Simulation summary

r2SCAN meta-GGA predicts that Nb1 Rh1 (space group P4/mmm, tetragonal) has a density of states at the Fermi level of 0.79 per eV per atom.